Simulation summary

Task: estimate the HSE06 hybrid DFT result for 1T-HfS<sub>2</sub>.
Answer: computed band gap E<sub>g</sub> 1.6 eV
In the lab, it shows a band gap of 1.9 eV.

Task: estimate the vdW-DF result for PdNiGe2 [Pmn21].
Answer: density of states within about 0.2 eV of the Fermi energy 0.384 states/eV per atom

Task: estimate the DFT (PBE) result for HfZrSi2N4O2 [P1].
Answer: cell volume per atom 14 Å3/atom

Q: What does DFT (PBE) give for BeSc<sub>2</sub>P<sub>2</sub>Te [P-6m2] (at the lattice parameters of BeSc<sub>2</sub>P<sub>2</sub>Se) (remark: doubtful: the gap is so narrow that the bands may be crossed or inverted)?
A: The computed band gap E<sub>g</sub> is 0.1 eV.

Task: estimate the DFT (PBE) result for FeMn<sub>2</sub>CSn [P4/mmm] (uniaxially strained by +3% along [100]).
Answer: cell volume per atom 12 Å3/atom

Q: What does r2SCAN meta-GGA give for Pt<sub>6</sub>Si<sub>5</sub> [P2<sub>1</sub>/m]?
A: The density of states within about 0.4 eV of the Fermi energy is 0.159 states/eV per atom.

Task: estimate the DFT (PBEsol) result for Sr<sub>2</sub>NbRuO<sub>6</sub> [I4/m].
Answer: density of states within about 0.2 eV of the Fermi energy 0.347 states/eV per atom, DOS spin polarization near E<sub>F</sub> -64.91 % and maximum site-projected spin moment 0.749 μB

Q: What does GW (G0W0 from PBE) give for tetragonal BaC2 [I4/mmm]?
A: The computed band gap E<sub>g</sub> is 3.4 eV.